First-principles data

formula; space group; system; functional; remark; Mn self-force constant (same in all directions) [eV/Å²]
3C-SiC; F-43m; Mn on Si's site, charge +1, 2 unpaired electrons; HSE06 hybrid DFT; from a small supercell, whose images affect the defect strongly; 21.1